Relaxed structures from a DFT study of Al on Si's site at the 90° Shockley partial in Si (Fd-3m)

They can include metastable forms and reference structures, such as a clean host or a free molecule. Learned potentials proposed many of the starting structures, and made any amorphous part.

The defect in the dipole's cell (AlSi575, charge -1), relaxed in r2SCAN:
576
Lattice="18.8433 -18.9121 -0.0004 21.0148 18.9121 -0.0003 0 0 15.3992" pbc="T T T"
Si 16.456 -12.99 0.049
Si 23.083 -12.992 0.044
Si 18.67 -12.202 0.041
Si 25.255 -12.158 0.036
Si 11.929 -9.851 0.033
Si 14.168 -9.048 0
Si 9.705 -5.787 0.047
Si 30.713 5.796 0.049
Si 32.947 6.662 0.05
Si 26.255 9.056 0
Si 28.494 9.858 0.032
Si 15.167 12.166 0.033
Si 21.751 12.213 0.038
Si 17.338 13.007 0.042
Si 23.967 12.999 0.048
Si 21.007 -16.152 0.103
Si 16.554 -15.35 0.095
Si 7.474 -6.655 0.051
Si 9.695 -3.371 0.068
Si 31.768 -2.87 0.107
Si 5.065 -2.748 0.109
Si 35.359 2.754 0.105
Si 8.648 2.897 0.128
Si 30.724 3.383 0.066
Si 4.34 3.567 0.102
Si 17.234 15.361 0.092
Si 23.868 15.359 0.093
Si 19.415 16.162 0.102
Si 37.958 -0.391 0.202
Si 2.482 0.403 0.195
Si 4.739 -0.392 0.262
Si 35.705 0.4 0.258
Si 31.331 -0.592 0.546
Si 9.092 0.619 0.532
Si 29.056 -0.609 1.433
Si 11.361 0.629 1.422
Si 15.744 -0.396 1.688
Si 24.657 0.406 1.707
Si 26.37 -5.922 1.842
Si 26.432 -3.584 1.804
Si 13.148 -3.473 1.822
Si 19.899 -3.542 1.827
Si 28.647 -2.895 1.785
Si 15.449 -2.741 1.817
Si 22.133 -2.736 1.817
Si 22.402 -0.386 1.762
Si 18.007 0.394 1.751
Si 18.288 2.743 1.812
Si 24.971 2.751 1.822
Si 11.777 2.911 1.782
Si 20.524 3.549 1.825
Si 27.272 3.486 1.828
Si 13.992 3.597 1.8
Si 14.054 5.935 1.84
Si 15.293 -9.839 1.929
Si 21.948 -9.844 1.917
Si 28.521 -9.796 1.863
Si 17.525 -9.055 1.917
Si 24.143 -9.036 1.906
Si 30.737 -6.784 1.857
Si 17.558 -6.692 1.875
Si 24.165 -6.693 1.865
Si 13.084 -5.853 1.878
Si 19.791 -5.901 1.866
Si 20.632 5.909 1.864
Si 27.337 5.865 1.883
Si 16.261 6.702 1.863
Si 22.865 6.7 1.874
Si 9.687 6.8 1.859
Si 16.282 9.046 1.904
Si 22.898 9.064 1.916
Si 11.905 9.812 1.863
Si 25.13 9.848 1.929
Si 18.477 9.856 1.915
Si 17.698 -16.142 2.026
Si 19.894 -15.349 2.021
Si 13.09 -13.02 1.981
Si 19.787 -12.993 1.971
Si 15.316 -12.21 1.967
Si 21.984 -12.198 1.963
Si 10.814 -9.024 1.958
Si 10.826 -6.62 1.96
Si 32.915 -5.976 1.96
Si 6.317 -5.885 1.981
Si 32.849 -3.642 2.02
Si 6.244 -3.513 2.02
Si 34.982 -2.756 2.031
Si 8.466 -2.648 2.029
Si 31.956 2.653 2.024
Si 5.44 2.769 2.037
Si 34.178 3.519 2.016
Si 7.568 3.661 2.04
Si 7.509 5.993 1.967
Si 29.595 6.633 1.961
Si 29.608 9.037 1.96
Si 18.438 12.211 1.959
Si 25.105 12.219 1.967
Si 20.637 13.004 1.97
Si 20.532 15.36 2.018
Si 22.73 16.152 2.026
Si 1.418 -0.399 2.117
Si 39.028 0.41 2.117
Si 34.62 -0.408 2.201
Si 5.809 0.422 2.209
Si 8.088 -0.31 2.391
Si 32.333 0.317 2.404
Si 12.374 -0.304 3.417
Si 28.049 0.312 3.432
Si 25.752 -0.394 3.597
Si 14.668 0.406 3.588
Si 29.649 -3.742 3.735
Si 16.551 -3.539 3.749
Si 23.203 -3.529 3.745
Si 18.812 -2.751 3.747
Si 25.425 -2.739 3.721
Si 12.024 -2.645 3.739
Si 19.078 -0.399 3.686
Si 21.331 0.409 3.691
Si 14.998 2.749 3.716
Si 28.398 2.656 3.743
Si 21.608 2.76 3.748
Si 17.222 3.537 3.74
Si 10.774 3.759 3.733
Si 18.639 -9.842 3.847
Si 25.227 -9.823 3.836
Si 14.168 -9.048 3.849
Si 20.853 -9.048 3.837
Si 27.424 -9.047 3.79
Si 14.197 -6.667 3.808
Si 20.885 -6.689 3.795
Si 27.427 -6.726 3.771
Si 29.645 -6.048 3.772
Si 16.451 -5.902 3.794
Si 23.1 -5.885 3.785
Si 23.87 3.549 3.753
Si 17.326 5.892 3.781
Si 23.97 5.912 3.796
Si 10.781 6.064 3.772
Si 13 6.741 3.77
Si 19.54 6.7 3.793
Si 26.225 6.679 3.811
Si 13.002 9.062 3.789
Si 19.571 9.059 3.834
Si 15.199 9.837 3.832
Si 21.786 9.851 3.846
Si 16.555 -15.35 3.942
Si 16.456 -12.99 3.898
Si 23.085 -12.991 3.894
Si 18.671 -12.202 3.89
Si 25.257 -12.156 3.886
Si 11.929 -9.849 3.882
Si 7.473 -6.651 3.902
Si 9.705 -5.786 3.897
Si 9.695 -3.37 3.918
Si 30.731 3.38 3.913
Si 30.717 5.797 3.895
Si 32.949 6.664 3.9
Si 26.254 9.059 3.851
Si 28.492 9.863 3.882
Si 15.166 12.172 3.88
Si 21.753 12.212 3.888
Si 17.34 13.004 3.891
Si 23.969 12.998 3.898
Si 17.238 15.357 3.947
Si 23.871 15.358 3.942
Si 21.011 -16.151 3.953
Si 31.778 -2.886 3.968
Si 5.067 -2.748 3.959
Si 37.948 -0.391 4.042
Si 2.493 0.405 4.045
Si 35.358 2.756 3.954
Si 8.648 2.898 3.978
Si 4.343 3.569 3.952
Si 19.416 16.162 3.95
Si 4.746 -0.391 4.112
Si 35.687 0.4 4.104
Si 31.335 -0.609 4.383
Si 9.091 0.619 4.383
Si 29.066 -0.614 5.288
Si 11.36 0.629 5.272
Si 15.741 -0.395 5.539
Si 24.682 0.404 5.548
Si 28.651 -2.898 5.639
Si 22.417 -0.385 5.605
Si 18.002 0.395 5.603
Si 11.777 2.91 5.632
Si 13.992 3.596 5.65
Si 28.522 -9.795 5.713
Si 30.738 -6.784 5.709
Si 17.56 -6.691 5.724
Si 24.167 -6.691 5.715
Si 13.084 -5.853 5.728
Si 19.793 -5.899 5.715
Si 26.373 -5.921 5.693
Si 26.436 -3.582 5.654
Si 13.148 -3.472 5.673
Si 19.901 -3.54 5.676
Si 15.448 -2.741 5.667
Si 22.138 -2.734 5.666
Si 18.285 2.744 5.664
Si 24.976 2.751 5.67
Si 27.278 3.482 5.678
Si 20.521 3.551 5.676
Si 14.054 5.935 5.69
Si 20.631 5.911 5.715
Si 27.339 5.863 5.73
Si 16.261 6.7 5.71
Si 22.864 6.701 5.726
Si 9.687 6.8 5.708
Si 16.284 9.042 5.749
Si 11.905 9.812 5.713
Si 13.091 -13.017 5.83
Si 19.788 -12.992 5.821
Si 15.318 -12.209 5.817
Si 21.985 -12.197 5.812
Si 15.294 -9.838 5.779
Si 21.949 -9.842 5.766
Si 17.526 -9.054 5.766
Si 10.814 -9.023 5.808
Si 24.144 -9.035 5.756
Si 10.826 -6.619 5.81
Si 32.918 -5.979 5.812
Si 6.317 -5.884 5.833
Si 7.509 5.993 5.817
Si 29.596 6.637 5.806
Si 29.608 9.039 5.806
Si 22.897 9.065 5.767
Si 25.129 9.848 5.781
Si 18.478 9.855 5.764
Si 18.44 12.21 5.809
Si 25.105 12.219 5.819
Si 20.638 13.003 5.819
Si 17.698 -16.141 5.874
Si 19.894 -15.348 5.869
Si 32.856 -3.647 5.883
Si 6.244 -3.513 5.872
Si 34.986 -2.756 5.884
Si 8.465 -2.648 5.88
Si 31.958 2.656 5.873
Si 5.44 2.769 5.888
Si 34.18 3.521 5.867
Si 7.569 3.662 5.891
Si 20.534 15.359 5.867
Si 22.731 16.152 5.874
Si 1.419 -0.398 5.959
Si 39.03 0.411 5.954
Si 34.621 -0.407 6.056
Si 5.808 0.422 6.062
Si 8.088 -0.31 6.243
Si 32.333 0.315 6.237
Si 12.373 -0.303 7.268
Si 28.062 0.311 7.294
Si 25.762 -0.394 7.448
Si 14.667 0.406 7.439
Si 19.081 -0.399 7.532
Si 21.337 0.409 7.534
Si 27.424 -9.046 7.641
Si 20.887 -6.688 7.645
Si 27.429 -6.726 7.622
Si 29.648 -6.046 7.623
Si 16.453 -5.9 7.644
Si 23.101 -5.884 7.635
Si 29.656 -3.74 7.59
Si 16.552 -3.538 7.598
Si 23.207 -3.527 7.594
Si 18.813 -2.75 7.596
Si 25.43 -2.738 7.573
Si 12.024 -2.645 7.59
Si 14.998 2.75 7.567
Si 28.405 2.658 7.594
Si 21.61 2.76 7.596
Si 17.22 3.54 7.592
Si 23.873 3.547 7.601
Si 10.774 3.759 7.583
Si 17.324 5.896 7.633
Si 23.972 5.91 7.645
Si 10.78 6.063 7.621
Si 12.999 6.742 7.62
Si 19.539 6.701 7.645
Si 13.001 9.062 7.641
Si 16.458 -12.986 7.748
Si 23.084 -12.991 7.744
Si 18.672 -12.2 7.739
Si 25.256 -12.157 7.735
Si 11.931 -9.846 7.731
Si 18.64 -9.84 7.696
Si 25.227 -9.823 7.686
Si 14.17 -9.045 7.699
Si 20.854 -9.047 7.686
Si 14.198 -6.665 7.657
Si 9.705 -5.786 7.747
Si 30.717 5.807 7.739
Si 26.228 6.674 7.661
Si 32.951 6.669 7.749
Si 19.57 9.06 7.686
Si 26.255 9.056 7.701
Si 15.203 9.826 7.677
Si 21.785 9.853 7.697
Si 28.494 9.859 7.733
Si 15.174 12.155 7.724
Si 21.751 12.213 7.74
Si 17.341 13.004 7.74
Si 23.967 13 7.749
Si 21.007 -16.151 7.803
Si 16.557 -15.346 7.79
Si 7.474 -6.654 7.752
Si 9.695 -3.371 7.768
Si 31.785 -2.881 7.826
Si 5.065 -2.747 7.81
Si 35.362 2.76 7.804
Si 8.649 2.897 7.828
Si 30.733 3.4 7.756
Si 4.34 3.568 7.802
Si 17.24 15.357 7.8
Si 23.868 15.36 7.794
Si 19.418 16.162 7.798
Si 37.962 -0.39 7.881
Si 2.481 0.403 7.896
Si 35.714 0.405 7.943
Si 4.739 -0.391 7.962
Si 31.355 -0.598 8.233
Si 9.091 0.619 8.233
Si 29.087 -0.617 9.15
Si 11.36 0.63 9.123
Si 15.744 -0.395 9.388
Si 24.677 0.402 9.394
Si 26.372 -5.922 9.543
Si 26.44 -3.583 9.505
Si 13.148 -3.472 9.522
Si 19.902 -3.539 9.524
Si 28.657 -2.9 9.495
Si 15.449 -2.74 9.517
Si 22.138 -2.734 9.515
Si 22.415 -0.385 9.451
Si 18.006 0.395 9.451
Si 18.287 2.744 9.513
Si 24.977 2.748 9.518
Si 11.777 2.911 9.483
Si 27.28 3.475 9.53
Si 13.992 3.598 9.5
Si 20.523 3.55 9.525
Si 14.054 5.936 9.541
Si 15.298 -9.832 9.628
Si 21.948 -9.843 9.616
Si 28.52 -9.798 9.563
Si 17.529 -9.05 9.616
Si 24.143 -9.036 9.606
Si 30.736 -6.782 9.564
Si 17.562 -6.688 9.574
Si 24.167 -6.692 9.564
Si 32.925 -6 9.649
Si 13.085 -5.853 9.578
Si 19.794 -5.898 9.565
Si 20.631 5.91 9.565
Si 27.342 5.858 9.581
Si 16.26 6.705 9.563
Si 22.865 6.7 9.575
Si 9.686 6.799 9.558
Si 16.28 9.049 9.605
Si 22.897 9.064 9.617
Si 11.902 9.814 9.564
Si 25.13 9.848 9.63
Si 18.476 9.857 9.615
Si 17.693 -16.141 9.725
Si 19.89 -15.349 9.72
Si 13.1 -13.005 9.68
Si 19.786 -12.993 9.671
Si 15.323 -12.2 9.667
Si 21.983 -12.198 9.662
Si 10.814 -9.025 9.658
Si 10.827 -6.62 9.66
Si 6.317 -5.886 9.683
Si 32.862 -3.68 9.725
Si 6.243 -3.513 9.721
Si 34.977 -2.751 9.727
Si 8.464 -2.648 9.729
Si 31.972 2.682 9.696
Si 5.438 2.768 9.738
Si 34.185 3.54 9.712
Si 7.567 3.66 9.74
Si 7.508 5.992 9.667
Si 29.599 6.628 9.66
Si 29.61 9.033 9.658
Si 18.437 12.212 9.662
Si 25.105 12.219 9.668
Si 20.635 13.006 9.67
Si 20.529 15.362 9.719
Si 22.727 16.153 9.726
Si 1.408 -0.399 9.814
Si 39.013 0.409 9.812
Si 34.636 -0.394 9.874
Si 5.806 0.421 9.911
Si 32.386 0.366 10.047
Si 8.086 -0.311 10.092
Si 12.374 -0.304 11.117
Si 28.065 0.295 11.163
Si 25.764 -0.396 11.288
Si 14.668 0.406 11.288
Si 29.656 -3.742 11.45
Si 16.553 -3.538 11.448
Si 23.206 -3.529 11.442
Si 18.814 -2.75 11.445
Si 25.428 -2.74 11.422
Si 12.024 -2.645 11.439
Si 19.083 -0.399 11.382
Si 21.339 0.408 11.383
Si 28.41 2.644 11.442
Si 14.999 2.75 11.417
Si 21.612 2.759 11.446
Si 17.221 3.54 11.441
Si 23.874 3.546 11.449
Si 10.774 3.759 11.433
Si 18.639 -9.841 11.546
Si 25.223 -9.829 11.536
Si 27.418 -9.053 11.49
Si 14.169 -9.046 11.549
Si 20.853 -9.048 11.536
Si 14.198 -6.666 11.507
Si 20.886 -6.689 11.494
Si 27.42 -6.736 11.472
Si 29.632 -6.045 11.475
Si 16.453 -5.9 11.494
Si 23.1 -5.886 11.484
Si 17.325 5.896 11.483
Si 23.973 5.909 11.494
Si 10.78 6.064 11.471
Si 12.999 6.743 11.47
Si 19.539 6.701 11.494
Si 26.228 6.674 11.509
Si 13.001 9.064 11.49
Si 19.57 9.06 11.535
Si 26.255 9.056 11.55
Si 15.198 9.839 11.535
Si 21.785 9.853 11.546
Si 16.55 -15.349 11.642
Si 16.456 -12.988 11.598
Si 23.081 -12.994 11.594
Si 18.67 -12.202 11.59
Si 25.253 -12.161 11.585
Si 11.93 -9.849 11.582
Si 7.474 -6.655 11.602
Si 9.705 -5.787 11.597
Si 9.695 -3.371 11.618
Si 31.788 -2.903 11.632
Si 30.743 3.37 11.608
Si 30.722 5.787 11.594
Si 32.951 6.665 11.6
Si 28.495 9.858 11.582
Si 15.165 12.172 11.585
Si 21.751 12.213 11.589
Si 17.336 13.011 11.591
Si 23.967 12.999 11.598
Si 17.23 15.366 11.648
Si 23.868 15.359 11.643
Si 21.005 -16.153 11.653
Si 5.065 -2.748 11.659
Si 37.935 -0.388 11.745
Si 2.481 0.402 11.745
Si 35.353 2.76 11.654
Si 8.648 2.897 11.677
Si 4.338 3.566 11.652
Si 19.41 16.166 11.651
Si 4.738 -0.392 11.811
Si 35.674 0.402 11.803
Al 31.333 -0.557 12.078
Si 9.091 0.619 12.082
Si 11.36 0.629 12.972
Si 29.028 -0.599 13.071
Si 15.745 -0.395 13.238
Si 24.682 0.401 13.241
Si 28.628 -2.884 13.339
Si 22.418 -0.386 13.301
Si 18.007 0.395 13.3
Si 11.777 2.911 13.332
Si 13.992 3.598 13.35
Si 28.52 -9.796 13.413
Si 30.736 -6.781 13.407
Si 17.561 -6.69 13.424
Si 24.159 -6.7 13.415
Si 13.085 -5.853 13.428
Si 19.793 -5.899 13.415
Si 26.361 -5.931 13.392
Si 26.429 -3.598 13.356
Si 13.149 -3.473 13.372
Si 19.902 -3.54 13.374
Si 15.449 -2.741 13.366
Si 22.139 -2.735 13.364
Si 18.287 2.744 13.362
Si 24.979 2.747 13.367
Si 20.524 3.55 13.374
Si 27.281 3.478 13.372
Si 14.054 5.936 13.39
Si 20.632 5.91 13.414
Si 27.341 5.859 13.428
Si 16.26 6.704 13.412
Si 22.866 6.7 13.424
Si 9.686 6.8 13.408
Si 11.903 9.815 13.413
Si 13.095 -13.014 13.53
Si 19.784 -12.995 13.521
Si 15.32 -12.206 13.518
Si 21.981 -12.201 13.513
Si 15.296 -9.836 13.479
Si 21.944 -9.848 13.467
Si 17.527 -9.052 13.466
Si 10.814 -9.025 13.508
Si 24.138 -9.042 13.456
Si 10.827 -6.621 13.509
Si 32.916 -5.973 13.519
Si 6.317 -5.886 13.532
Si 7.508 5.992 13.516
Si 29.599 6.627 13.506
Si 16.281 9.048 13.454
Si 29.61 9.032 13.507
Si 22.897 9.064 13.466
Si 25.13 9.847 13.479
Si 18.476 9.858 13.464
Si 18.436 12.213 13.509
Si 25.105 12.218 13.517
Si 20.635 13.006 13.519
Si 17.692 -16.143 13.576
Si 19.889 -15.351 13.57
Si 32.841 -3.644 13.562
Si 6.243 -3.514 13.571
Si 34.97 -2.745 13.583
Si 8.465 -2.648 13.579
Si 31.967 2.663 13.588
Si 5.438 2.768 13.587
Si 34.181 3.527 13.57
Si 7.567 3.661 13.59
Si 20.529 15.362 13.567
Si 22.727 16.153 13.575
Si 1.409 -0.399 13.662
Si 39.015 0.409 13.661
Si 34.613 -0.393 13.768
Si 5.806 0.421 13.76
Si 8.086 -0.311 13.941
Si 32.362 0.364 14.016
Si 12.375 -0.304 14.967
Si 27.993 0.316 15.003
Si 14.669 0.406 15.138
Si 19.084 -0.4 15.231
Si 25.723 -0.394 15.165
Si 21.34 0.407 15.233
Si 27.422 -9.047 15.34
Si 20.883 -6.691 15.345
Si 27.425 -6.727 15.32
Si 29.643 -6.044 15.321
Si 16.452 -5.902 15.344
Si 23.096 -5.888 15.335
Si 29.642 -3.739 15.279
Si 16.552 -3.539 15.297
Si 23.2 -3.531 15.296
Si 18.814 -2.751 15.295
Si 25.42 -2.743 15.27
Si 12.024 -2.645 15.289
Si 14.999 2.75 15.266
Si 28.39 2.654 15.298
Si 21.612 2.759 15.295
Si 17.222 3.539 15.291
Si 23.874 3.546 15.298
Si 10.774 3.759 15.283
Si 17.325 5.896 15.332
Si 23.973 5.91 15.344
Si 10.78 6.064 15.321
Si 12.999 6.742 15.319
Si 19.54 6.701 15.343
Si 13.001 9.062 15.339
Si 18.638 -9.842 15.397
Si 25.226 -9.824 15.385
Si 20.852 -9.049 15.386
Si 14.197 -6.667 15.357
Si 26.228 6.675 15.358
Si 19.57 9.06 15.384
Si 15.2 9.834 15.385
Si 21.785 9.852 15.395
